According to bond-order (force field), trigonal ordered CdSe0.5Te0.5 (P3m1) (-0.8% biaxial strain in the (0001) plane) has an energy relative to the unstrained structure of 0.645 meV/atom and a half-trace of the in-plane stress tensor (compression negative) of -0.534 GPa. At the MACE-MPA-0 (machine-learned potential) level, cubic W2Zr (Fd-3m) (-1.2% biaxial strain in the (001) plane) shows an energy relative to the unstrained structure of 5.348 meV/atom and a half-trace of the in-plane stress tensor (compression negative) of -3.805 GPa. According to DFT (r2SCAN), monoclinic I2O6Zn (P2_1) (+0.75% biaxial strain in the (001) plane) has an energy relative to the unstrained structure of 0.147 meV/atom and a half-trace of the in-plane stress tensor (compression negative) of 0.469 GPa. According to DFT (PBEsol), trigonal CSi3 (P3m1) (-1.2% uniaxial strain along [0001]) (remark: doubtful) has an energy relative to the unstrained structure of 1.243 meV/atom. According to PBE+D3(BJ), trigonal GaIn3SSe3 (P3m1) (-2% biaxial strain in the (0001) plane) has an energy relative to the unstrained structure of 6.487 meV/atom and a half-trace of the in-plane stress tensor (compression negative) of -1.851 GPa. According to PET-MAD-S 1.6 (machine-learned potential), monoclinic Al7As4GaSb4 (Cm) (+1.5% biaxial strain in the (100) plane) has an energy relative to the unstrained structure of 4.729 meV/atom and a half-trace of the in-plane stress tensor (compression negative) of 1.920 GPa. At the GFN1-xTB (tight binding) level, SnSi5 (P21/m) (-1% biaxial strain in the (001) plane) shows an energy relative to the unstrained structure of 2.172 meV/atom and a half-trace of the in-plane stress tensor (compression negative) of -1.498 GPa. At the MACE-MPA-0 (machine-learned potential) level, orthorhombic BaO6SrZr2 (Amm2) (+1.5% uniaxial strain along [010], other dimensions held) shows an energy relative to the unstrained structure of 2.656 meV/atom and an axial stress under uniaxial loading (tensile positive) of 3.683 GPa. According to PET-OMat-S (machine-learned potential), tetragonal La4Ni3O10 (+1.6% biaxial strain in the (001) plane, other dimensions held) has an energy relative to the unstrained structure of 6.800 meV/atom and a half-trace of the in-plane stress tensor (compression negative) of 5.269 GPa. At the DFT (LDA) level, 2H-Si0.5Ge0.5 (-2.4% uniaxial strain along [0001]) shows an energy relative to the unstrained structure of 7.571 meV/atom and an axial stress under uniaxial loading (tensile positive) of -4.969 GPa. According to DFT (PBE), trigonal CdSeTeZn (P3m1) (-1.5% uniaxial strain along [1-100]) has an energy relative to the unstrained structure of 1.109 meV/atom and an axial stress under uniaxial loading (tensile positive) of -0.758 GPa. At the PET-OMat-S (machine-learned potential) level, rhombohedral Al7Te10 (R32) (+1% biaxial strain in the (10-10) plane) shows an energy relative to the unstrained structure of 0.768 meV/atom and a half-trace of the in-plane stress tensor (compression negative) of 0.336 GPa. At the SevenNet-l3i5 (machine-learned potential) level, trigonal Au2In3Ni2Sn3 (P3m1) (+1.6% biaxial strain in the (10-10) plane, other dimensions held) shows an energy relative to the unstrained structure of 5.261 meV/atom and a half-trace of the in-plane stress tensor (compression negative) of 2.333 GPa. According to PET-OMAD-S (machine-learned potential), SiO2 (P6222) (+2.25% shear strain between [1-100] and [11-20]) has an energy relative to the unstrained structure of 1.132 meV/atom and a shear stress component of 1.168 GPa. At the PET-MAD-S 1.6 (machine-learned potential) level, orthorhombic MoSi6W2 (C222) (+1.6% biaxial strain in the (100) plane, other dimensions held) shows an energy relative to the unstrained structure of 9.988 meV/atom and a half-trace of the in-plane stress tensor (compression negative) of 7.397 GPa. At the PET-OMAD-S (machine-learned potential) level, hexagonal AsBr2RbSn2 (P-6m2) (+1.5% shear strain between [1-100] and [11-20]) shows an energy relative to the unstrained structure of 0.144 meV/atom and a shear stress component of 0.104 GPa. According to DFT (LDA), Mg2GeO4 (Fd-3m) (+1% biaxial strain in the (110) plane) has an energy relative to the unstrained structure of 2.151 meV/atom and a half-trace of the in-plane stress tensor (compression negative) of 3.458 GPa. According to PET-OMat-S (machine-learned potential), rhombohedral InO3V (R3c) (-2.4% uniaxial strain along [0001]) has an energy relative to the unstrained structure of 3.331 meV/atom and an axial stress under uniaxial loading (tensile positive) of -3.557 GPa. According to SevenNet-l3i5 (machine-learned potential), rhombohedral AsPSiZn (R3m) (-3% biaxial strain in the (0001) plane) has an energy relative to the unstrained structure of 12.00 meV/atom and a half-trace of the in-plane stress tensor (compression negative) of -3.143 GPa. At the DFT (PBEsol) level, Cu6TaNbTe8 (P-42m) (+0.8% biaxial strain in the (110) plane) shows an energy relative to the unstrained structure of 0.686 meV/atom and a half-trace of the in-plane stress tensor (compression negative) of 0.592 GPa. According to RPBE+D3, rock-salt AgCl (Fm-3m) (+3.38% shear strain between [110] and [001]) has an energy relative to the unstrained structure of 0.277 meV/atom and a shear stress component of 0.114 GPa. At the DFT (PBEsol) level, AuAg9In2 (Cmmm) (+1.6% uniaxial strain along [100]) (remark: doubtful) shows an energy relative to the unstrained structure of 1.526 meV/atom. According to MACE-MPA-0 (machine-learned potential), Mn3IrAl3Sn (P-6m2) (-2.4% biaxial strain in the (0001) plane) has an energy relative to the unstrained structure of 11.62 meV/atom and a half-trace of the in-plane stress tensor (compression negative) of -5.735 GPa. According to EAM (force field), orthorhombic FeNi7 (Cmmm) (+2.4% uniaxial strain along [001], other dimensions held) has an energy relative to the unstrained structure of 5.565 meV/atom and an axial stress under uniaxial loading (tensile positive) of 6.452 GPa. At the DFT (r2SCAN) level, tetragonal AgNaSe (P4/nmm) (-1.5% biaxial strain in the (001) plane) shows an energy relative to the unstrained structure of 2.167 meV/atom and a half-trace of the in-plane stress tensor (compression negative) of -1.199 GPa. According to PET-OMat-S (machine-learned potential), Pd2GeSi (P21/m) (+1.2% biaxial strain in the (001) plane) has an energy relative to the unstrained structure of 2.445 meV/atom and a half-trace of the in-plane stress tensor (compression negative) of 2.011 GPa. At the AM05 level, antifluorite Li2S (Fm-3m) (+2% biaxial strain in the (001) plane, other dimensions held) shows an energy relative to the unstrained structure of 3.747 meV/atom and a half-trace of the in-plane stress tensor (compression negative) of 1.882 GPa. At the SevenNet-0 (machine-learned potential) level, ReSTe (F-43m) (+1.5% biaxial strain in the (001) plane) shows an energy relative to the unstrained structure of 1.501 meV/atom and a half-trace of the in-plane stress tensor (compression negative) of 0.692 GPa. According to PW91, rhombohedral GaInO3 (R3c) (-1.5% biaxial strain in the (11-20) plane) has an energy relative to the unstrained structure of 4.283 meV/atom and a half-trace of the in-plane stress tensor (compression negative) of -3.978 GPa. According to SevenNet-0 (machine-learned potential), orthorhombic Ag3Cu3Sn2 (Amm2) (+1% uniaxial strain along [010]) has an energy relative to the unstrained structure of 0.185 meV/atom and an axial stress under uniaxial loading (tensile positive) of 0.344 GPa. According to PBE+D3(BJ), thortveitite-type Ge2In2O7 (+0.5% uniaxial strain along [001]) has an energy relative to the unstrained structure of 0.143 meV/atom and an axial stress under uniaxial loading (tensile positive) of 0.620 GPa. At the PET-OMat-S (machine-learned potential) level, tetragonal AsCr2 (P4/nmm) (-2% biaxial strain in the (001) plane) shows an energy relative to the unstrained structure of 9.553 meV/atom and a half-trace of the in-plane stress tensor (compression negative) of -6.369 GPa.